MS-B86bl gives a neutral tungsten-on-tantalum antisite (W_{Ta}) (site 2 of 2) in orthorhombic Ta2NbWS8 in Pmm2 (supercell size: 24 atoms) a density of states within about 0.4 eV of the Fermi energy of 0.487 states/eV per atom. PBEsol gives the (10-11) facet of rhombohedral Sc6ReO12 in R-3 (11.7 Å thick film) a maximum local spin moment of 0.450 μB. PBEsol gives orthorhombic BaSr2O3 in Immm a Hill shear modulus of 49.33 GPa, an E_Hill of 124.4 GPa, an isotropic Poisson ratio (VRH) of 0.261, a polycrystalline longitudinal sound velocity of 5.258 km/s and a transverse wave speed c_T in a polycrystalline solid of 2.991 km/s. r2SCAN predicts that tetragonal ordered AlP0.2Sb0.8 in I-4 has a directional harmonic mean hole mass ⟨1/m_h*⟩⁻¹ of 0.264 m_e. OFR2 predicts that rhombohedral LiInSe2 (lithium selenoindate) in R-3m (remark: doubtful: it includes the strain energy of another functional's geometry) has a formation enthalpy of -0.90 eV/atom. rVV10 gives a neutral I vacancy in ZrVI6 in P-31m (24-atom cell) (remark: not the ground state) a M_tot per cell of 8 μB and a maximum local spin moment of 2.523 μB. r2SCAN gives Al2PSb in I-42d a theoretical max. energy gap near E_F of 1.512 eV and a theoretical HOMO-LUMO gap of 1.512 eV. TM gives a neutral zirconium vacancy defect (Vac_{Zr}) (site 3 of 3) in monoclinic Zr2S3 in C2/m (supercell size: 30 atoms) a density of states within about 0.4 eV of the Fermi energy of 0.347 states/eV per atom.